DFT results

Task: estimate the rev-vdW-DF2 result for the elementary step cyclo[CH(O)CH2CHCHCHCH]* → cyclo[CCH2CH(O)CHCHCH]* + H* on the Mo(110) surface (remark: not checked against measurements).
Answer: reaction energy (each species adsorbed separately) -0.39 eV

Task: estimate the harmonic transition-state theory on rev-vdW-DF2 result for the reaction Al(dmap)Cl2* → Al(dmap)Cl* + Cl* on Al/Ni-terminated NiAl(110) (dmap: 1-dimethylamino-2-propoxide) (remark: this method missed its lab check on barriers; an adsorbate has partly split; the saddle has no imaginary mode on a rigid slab).
Answer: log10 of the forward rate constant in s⁻¹ (200 °C) 11.2, log10 of the forward rate constant in s⁻¹ (300 °C) 11.6 and log10 of the forward rate constant in s⁻¹ (400 °C) 11.9

Q: What does r2SCAN-D4//ωB97X-D3(BJ) give for the gas-phase ion-pair formation e⁻ + HfH(vinyl)3 → Hf(vinyl)3⁺ + H⁻ + e⁻ (remark: not checked against measurements)?
A: The thermochemical threshold energy at 0 K is 8.22 eV.

Q: What does LDA give for Sc-substituted GaN in the rocksalt structure (Sc cation-site fraction 12.5%) (fully relaxed, single Ga42Sc6N48 SQS)?
A: The lattice constant a is 4.219 Å.

Task: estimate the HSE result for an As dangling bond (backed by one As, one Ga and one In) with O in place of the As near the interface of Al2O3 on As-terminated In0.5Ga0.5As(001) (0.9 Å into the In0.5Ga0.5As from interface 1, the upper As-terminated (001) face of In0.5Ga0.5As against Al2O3) (remark: one site in one model; shallow levels aren't counted; includes a wider rearrangement of the stack).
Answer: stable charge with the Fermi level at the VBM of In0.5Ga0.5As 0.00 e and stable charge with the Fermi level at the CBM of In0.5Ga0.5As -2 e

Q: What does r²SCAN give for an O atom (bonded to 2 In and 1 Ga; 2.86 Å from the defect) at an O vacancy holding one H (charge +1; as H on metal; the missing O was bonded to 2 Ga and 1 Zn; nearest metals Ga at 1.8 Å, Zn at 2.0 Å, Ga at 2.8 Å, In at 2.9 Å and In at 3.4 Å) in InGaZnO4 in the amorphous state (remark: such values missed their lab check; a learned potential made the glass; includes a lasting rearrangement of the glass)?
A: The quadrupole coupling C_Q of ¹⁷O is 5.21 MHz and the field-gradient asymmetry η is 0.34.

Q: What does PBEsol ΔSCF on r2SCAN+rVV10 geometries give for a Cl atom (bonded to 3 Cu of the surface; one of 3 alike) of the adsorbed product of the step MoCl3* → MoCl2* + Cl* (earlier: MoCl5 dissociates at its bond to Cl, then the fragment gives Cl to the face) on pristine Cu(111) (θ = 1.14 nm⁻²) (remark: its lab check passed, but had no case like this; the product may have lower forms)?
A: The core-level Cl 2p3/2 binding energy (from the Fermi level, calibrated to one measured line) is 198.39 eV.

Q: What does r2SCAN on HSE06 geometries give for an O self-interstitial in low quartz (SiO2) (charge +1, spin 1/2, about C1 symmetry, nucleus: O with 1 O at 1.31 Å and 1 Si at 1.77 Å, part of the defect, 1.31 Å from the atom with the most spin) (remark: in a test radical the isotropic part was over 25% off the all-electron value)?
A: The isotropic ¹⁷O hyperfine coupling a is -63.3 MHz and the axial ¹⁷O hyperfine coupling b (A∥ = a + 2b) is -82.4 MHz.

Q: What does DD-PBE0 give for diffusion of the interstitial H along the Σ13 (510)[001] symmetric tilt grain boundary in diamond-cubic Si (charge state of the defect: 0) (remark: not checked against measurements)?
A: The segregation energy from the same defect in bulk Si (negative if bound) is -0.71 eV.

Q: What does optB88-vdW on rev-vdW-DF2 geometries give for an ordered monolayer of the thiol C2H6S (R-SH → RS* + ½ H2, R = ethyl) on pristine Au(111) (surface density 5.49 molecules per nm², 2 in each cell) (remark: not checked against measurements; noisy by about 0.05 eV; without the herringbone reconstruction)?
A: The work function of the uncoated surface is 5.49 eV.

Q: What does r2SCAN+rVV10 give for wurtzite Al0.75Sc0.25N containing 16.7 at.% yttrium relative to total cations (Al28Sc12Y8N48 SQS (one configuration), (0001) film strained biaxially by -2%, homogeneous +P to -P or reverse switching through the layered hexagonal structure)?
A: The volume per cation site (at the transition state) is 22.02 Å³, the c/a ratio (at the transition state) is 1.435 and the theoretical band gap (at the transition state) is 1.71 eV.

Q: What does r2SCAN + T-matrix and Boltzmann transport give for a vacant Si lattice site in 4H-SiC (4H, Si(k) site, q = +2, defect concentration 1×10²⁰ cm⁻³, free-carrier scattering neglected, directionally averaged) (remark: this method missed its lab check on dopants that give free carriers; the defect's scattering is probably a little low; the change in the bonds probably reaches beyond the atoms calculated; rough, as its electronic state depends on the k-points; a lower structure may have been missed; this charge state may not be the stable one; sensitive to a small gap between the defect's levels)?
A: The lattice thermal conductivity at 300 K (free paths limited by boundaries to 20 nm) is 20.8 W/(m K), the lattice thermal conductivity at 300 K (free paths limited by boundaries to 100 nm) is 38.4 W/(m K) and the lattice thermal conductivity at 300 K (free paths limited by boundaries to 1000 nm) is 65.7 W/(m K).

Task: estimate the transition-state theory on optB88-vdW//r2SCAN+rVV10 result for the reaction Ru(dmpd)2 → C14H21Ru* + H* (by C-H scission; Ru(dmpd)2 = bis(2,4-dimethylpentadienyl)ruthenium) at a full inhibitor layer of bis(dimethylamino)dimethylsilane (bound by SiMe2(NMe2)2 → SiC6H17N2* + ½ H2; 1.9 per nm²) on bare Ru(0001) (1.57 nm² cell, gas at 10 Pa) (remark: not checked against measurements; a product has no bond to the surface, and might desorb; the inhibitors move aside, over an unknown barrier; with estimated vibrations).
Answer: log10 of the reverse rate constant in s⁻¹ (250 °C) 6.9

Q: What does rev-vdW-DF2 give for the reaction CoO(acac)* → Co(acac)* + O* on Co(0001) (acac: acetylacetonate) (remark: this method missed its lab check; the saddle has no imaginary mode on a rigid slab)?
A: The activation barrier from the adsorbed reactant is 0.41 eV.

Task: estimate the r2SCAN+rVV10//rev-vdW-DF2 result for an adlayer of Cp on N-terminated ε-TaN(10-11) (1.96 nm² cell) (remark: not checked against measurements).
Answer: mean formation energy per adsorbate (3.6 per nm², against CH4(g) and H2(g)) 4.51 eV

Task: estimate the r2SCAN-D4//ωB97X-D3(BJ) result for the gas-phase dissociative ionization e⁻ + Al(EtCp) → Al⁺ + EtCp + 2 e⁻ (remark: not checked against measurements).
Answer: thermochemical threshold energy at 0 K 9.96 eV

Task: estimate the a collision-limit estimate on r2SCAN-D4//PBE0-D3(BJ) with Lindemann falloff result for the gas-phase reaction CoI2 → CoI + I (remark: not checked against measurements; spin-orbit coupling is treated only roughly).
Answer: log10 of an upper bound on the rate constant in s⁻¹ (300 °C, in 100 Pa of N2) -15.7

Q: What does CCSD(T)-corrected RPA+rSE//r2SCAN+rVV10 give for aniline adsorbed on β-Si3N4(0001) with 6.0 OH and 6.0 NH per nm² (coverage 0.67 per nm², intact) (remark: not checked against measurements; the cluster correction is less sure than usual; the surface is metastable, as it has a lower form)?
A: The adsorption energy (negative if bound) is -0.66 eV.

Q: What does RPBE give for Ni_5 cluster on the bare TiN(111) surface with Ti as the outermost layer (lowest-lying isomer found, unreacted with the support) (remark: the same calculation in r2SCAN+rVV10 missed its lab check; the slab's magnetism may be an artefact)?
A: The energy per atom relative to the bulk metal is -0.24 eV, the binding energy per atom against free atoms (positive if bound) is 4.37 eV and the energy to split into adsorbed clusters of 3 and 2 atoms is 0.47 eV.

Task: estimate the RPBE result for a Fe adatom on Ag(111) (remark: the same calculation in r2SCAN+rVV10 missed its lab check on metal adatoms).
Answer: adsorption energy from the free atom (negative if bound) -1.798 eV

Task: estimate the r2SCAN+rVV10 result for the reaction Ru(EtCp)(NC4H4) → C11H12NRu* + H* (by C-H scission; Ru(EtCp)(NC4H4) = (ethylcyclopentadienyl)(pyrrolyl)ruthenium) on Cu2O(100) with 5.6 bridging OH per nm² (a model of copper's native oxide) (1.43 nm² cell).
Answer: H-O distance at the transition state (a bond that the reaction forms) 1.27 Å, C-Cu distance at the transition state (a bond that the reaction forms) 2.06 Å, C-H distance at the transition state (a bond that the reaction breaks) 1.36 Å and lower bound on the transition state's imaginary frequency 1087 cm-1

Task: estimate the GGA-PBEsol result for the band of the antisymmetric Hf-Cl stretch of Cl bonded to Hf (2 modes per cell) at the reacting site after the step Si-H* + HfCl4 → Si-HfCl3* + HCl on Si0.5Ge0.5(100)-(2×1):H (one H bonded to each dimer atom) (simulation cell of 1.2 nm²) (remark: not checked against measurements; one random arrangement of the alloy; the product may have lower forms; rough, from few k-points).
Answer: infrared intensity (per cell, summed over both in-plane directions) 180 km/mol

Q: What does r2SCAN-D4//ωB97X-D3(BJ) give for gaseous NiMe (name: methylnickel) (remark: not checked against measurements)?
A: The vertical ionization energy is 8.03 eV, the adiabatic ionization energy is 7.98 eV and the vertical electron affinity is 0.55 eV.

Task: estimate the HSE06 on r2SCAN+rVV10 geometries result for the 180° domain wall on (10-10) in wurtzite CdS (the zigzag inversion boundary IDB*, at -3% biaxial strain across the polar axis) (remark: not checked against measurements).
Answer: wall energy 114.8 mJ/m² and barrier for the whole wall to move one step 229.8 mJ/m²

Task: estimate the ωB97M-V/C-PCM//B3LYP-D4 result for the aqueous oxidation of the Si-H bond of Si(AsH2)(SiH3)(OH)-H (a cluster model of silicon with arsenic) by peracetic acid (one-step oxidation, [etchant] = 1 M, 3 extra explicit H2O) (remark: this method missed its lab check).
Answer: Gibbs energy of the reactant complex relative to the separated reactants (25 °C) 26.4 kJ/mol, Gibbs energy of the transition state relative to the separated reactants (Si-O forms, H-O forms, Si-H breaks, O-O breaks and H transfer, 25 °C) 126.8 kJ/mol and Gibbs energy of the product complex relative to the separated reactants (25 °C) -422.5 kJ/mol

Q: What does PBE0-D3(BJ)/SMD//B3LYP-D4 with 12 explicit outer waters give for the aqueous equilibrium [WO3(OH)]⁻ + C2H2O4 ⇌ [WO2(C2O4)(OH)(H2O)]⁻ (ligand, in any protonation state: oxalate) (remark: not checked against measurements, and ωB97M-V/SMD's mean absolute error on binding constants is 1.8 log units; a structure keeps a stray imaginary mode)?
A: The log10 of the equilibrium constant at 25 °C is 8.6.

Task: estimate the ωB97M-V without VV10//ωB97X-D3(BJ) result for gaseous Ta(NEt2)2 (name: bis(diethylamido)tantalum) (remark: not checked against measurements).
Answer: mean static electronic polarizability 28.0 Å³

Q: What does HSE give for interstitial H atom in the vicinity of the a-HfO2/a-In3GaZn2O8 interface (1.7 Å inside a-HfO2 from interface 1, coordinated by 1 O (q = +1) or by 1 In and 1 Zn (q = -1)) (remark: one site in one model; its depth differs with its charge)?
A: The net spin moment (charge state -1) is 0.00 μB, the length of the H atom's shortest bond, to Zn (charge state -1) is 1.747 Å and the intrinsic atomic orbital (IAO) charge of the H atom (charge state -1) is -0.33 e.

Q: What does r²SCAN give for monoclinic ZrO2, space group P21/c, with In on 6.25% and Nb on 6.25% of cation sites (fully relaxed, single Zr28In2Nb2O64 SQS)?
A: The mean static permittivity (at fixed strain) is 21.0, the lowest principal static permittivity (at fixed strain) is 16.9, the middle principal static permittivity (at fixed strain) is 22.2 and the highest principal static permittivity (at fixed strain) is 23.8.

Task: estimate the ωB97M-V//r2SCAN+rVV10 result for the etch reaction ZrF4(s) + 2 HCl(g) → ZrF2Cl2(g) + 2 HF(g) of ZrF4 (bulk) (C2/c) (remark: only r2SCAN+rVV10 has a lab check's verdict).
Answer: overall reaction energy per atom removed 3.06 eV

Q: What does r²SCAN give for hexagonal AlN (P63mc) (WZ, [0001] tension, other σ_ij = 0)?
A: The Young's modulus (at small strain) is 346 GPa.

Q: What does scalar-relativistic MP2 give for an isolated Se⁰–Os⁰ atom pair (unrestricted formalism, lowest electronic state obtained) (remark: unlike r2SCAN's)?
A: The net number of unpaired spins (1.8 Å apart) is 0.00.